Within PBEsol on r2SCAN geometries, Ga on Ru's site in amorphous Ru37Ta37N26 (mean over sites) (remark: not checked against measurements; a learned potential made the glass; some hops end in hardly any well; only 1 site gave a value; sites were chosen for an easy hop of the host's atom) is found to have a barrier to hop into a neighbouring Ru vacancy of 0.81 eV.